Within DD-r2SCAN + one-dimensional multiphonon theory with HSE06 coupling, a Sn atom occupying a Ga lattice site adjacent to the As vacancy in As1 Ga1 (spin magnetic moments of 0 and 1 μB in charge states 0 and -1, respectively) (remark: the same atoms are lower as another defect; such values missed their lab check badly, and real capture can be far faster) is found to have a direct multiphonon capture cross-section at 300 K (electron capture at charge 0) of 9.2e-16 cm².
Within DD-r2SCAN + one-dimensional multiphonon theory with HSE06 coupling, a Zn atom occupying a Ga lattice site adjacent to the Ga vacancy in Ga1 N1 (N↑ − N↓ equivalent to 2 μB at q = -2 and 1 μB at q = -3, higher-lying local minimum at q = -3) (remark: the pair isn't bound at some charges; such values missed their lab check badly, and real capture can be far faster) is found to have a direct multiphonon capture cross-section at 300 K (electron capture at charge -2) of 3.2e-21 cm².
Within HISS + one-dimensional multiphonon theory with HSE06 coupling, S on O's site next to a vacancy of O in β-Ga2O3 (C2/m) (on the O site with 3 Ga neighbours at a mean 1.91 Å and the O site with 4 Ga neighbours at a mean 2.01 Å, net spin 1 μB at charge +3 and 0 μB at charge +2) (remark: one charge is never the lowest (negative U); the same atoms are lower as another defect; the pair isn't bound at some charges; the host also self-traps holes; the repulsion is overstated; such values missed their lab check badly, and real capture can be far faster) is found to have a direct multiphonon capture cross-section at 300 K (hole capture at charge +2) of 2.3e-24 cm².
The O vacancy in cubic CeO2 (spin magnetic moments of 0 and 1 μB in charge states +2 and +1, respectively) was studied in r2SCAN + one-dimensional multiphonon theory with HSE06 coupling (remark: depends on the cell's size; near or past the s-wave limit, so it only shows fast capture; such values missed their lab check badly, and real capture can be far faster), where its direct multiphonon capture cross-section at 300 K (electron capture at charge +2) equals 3.8e-15 cm².
N on the B site in h-BN (spin magnetic moments of 1 and 0 μB in charge states +1 and 0, respectively) was studied in DD-r2SCAN + one-dimensional multiphonon theory with HSE06 coupling (remark: such values missed their lab check badly, and real capture can be far faster), where its direct multiphonon capture cross-section at 300 K (hole capture at charge 0) equals 4.7e-21 cm².
Within r2SCAN + one-dimensional multiphonon theory with HSE06 coupling, interstitial C in monoclinic ZrO2 (P21/c) (net spin 1 μB at charge -3 and 0 μB at charge -4, in a metastable form at charge -3) (remark: one charge is never the lowest (negative U); the same atoms are lower as another defect; the repulsion is overstated; depends on where the coupling is taken; such values missed their lab check badly, and real capture can be far faster) is found to have a direct multiphonon capture cross-section at 300 K (electron capture at charge -3) of 1.8e-19 cm².
Within DD-r2SCAN + one-dimensional multiphonon theory with HSE06 coupling, an Os atom occupying a Ti lattice site in rutile TiO2 (P4_2/mnm, #136) (spin magnetic moments of 2 and 3 μB in charge states +2 and +1, respectively) (remark: depends on the cell's size; other routes probably dominate; depends on where the coupling is taken; such values missed their lab check badly, and real capture can be far faster) is found to have a direct multiphonon capture cross-section at 300 K (electron capture at charge +2) of 1.3e-22 cm².
Within DD-r2SCAN + one-dimensional multiphonon theory with HSE06 coupling, a N atom occupying an O lattice site in bixbyite In2O3 (spin magnetic moments of 1 and 0 μB in charge states +2 and +1, respectively) (remark: one charge is never the lowest (negative U); other routes probably dominate; such values missed their lab check badly, and real capture can be far faster) is found to have a direct multiphonon capture cross-section at 300 K (electron capture at charge +2) of 2.6e-16 cm².
A C interstitial in β-SiC (spin magnetic moments of 1 and 2 μB in charge states +1 and 0, respectively) was studied in HSE06 + one-dimensional multiphonon theory (remark: the spin is unsure; from an extrapolated curve; other routes probably dominate; such values missed their lab check badly, and real capture can be far faster), where its direct multiphonon capture cross-section at 300 K (hole capture at charge 0) equals 2.6e-20 cm², its direct multiphonon capture cross-section at 150 K (hole capture at charge 0) equals 1.9e-20 cm², its direct multiphonon capture cross-section at 450 K (hole capture at charge 0) equals 6e-20 cm², its direct multiphonon capture coefficient at 300 K (hole capture at charge 0) equals 2.3e-13 cm³/s and its activation energy of the capture cross-section near 300 K (hole capture at charge 0) equals 0.04 eV.
Within DD-r2SCAN + one-dimensional multiphonon theory with HSE06 coupling, a Si atom occupying a Hf lattice site in polar orthorhombic HfO2 (Pca2_1, #29) (spin magnetic moments of 1 and 0 μB in charge states -1 and -2, respectively) (remark: such values missed their lab check badly, and real capture can be far faster) is found to have a direct multiphonon capture cross-section at 300 K (electron capture at charge -1) of 8.8e-17 cm².
Within HSE06 + one-dimensional multiphonon theory, F on O's site next to S on O's site in α-quartz SiO2 (P3221) (net spin 1 μB at charge 0 and 0 μB at charge -1, in a metastable form at charge -1) (remark: one charge is never the lowest (negative U); one vibration describes it poorly; near or past the s-wave limit, so it only shows fast capture; depends on where the coupling is taken; such values missed their lab check badly, and real capture can be far faster) is found to have a direct multiphonon capture cross-section at 300 K (electron capture at charge 0) of 8.6e-14 cm², a direct multiphonon capture cross-section at 150 K (electron capture at charge 0) of 1.1e-13 cm², a direct multiphonon capture cross-section at 450 K (electron capture at charge 0) of 7.9e-14 cm², a direct multiphonon capture coefficient at 300 K (electron capture at charge 0) of 1.4e-06 cm³/s and an activation energy of the capture cross-section near 300 K (electron capture at charge 0) of -0.01 eV.
Within HSE06 + one-dimensional multiphonon theory, Si on Y's site in cubic Y2O3 (Ia-3) (on the Y site with 6 O neighbours at a mean 2.28 Å, net spin 1 μB at charge 0 and 0 μB at charge -1, in a metastable form at charge 0) (remark: it has rearranged away from the named sites; one charge is never the lowest (negative U); the host also self-traps holes; from an extrapolated curve; other routes probably dominate; such values missed their lab check badly, and real capture can be far faster) is found to have a direct multiphonon capture cross-section at 300 K (hole capture at charge -1) of 2.3e-24 cm², a direct multiphonon capture cross-section at 450 K (hole capture at charge -1) of 5e-23 cm², a direct multiphonon capture coefficient at 300 K (hole capture at charge -1) of 1.6e-17 cm³/s and an activation energy of the capture cross-section near 300 K (hole capture at charge -1) of 0.16 eV.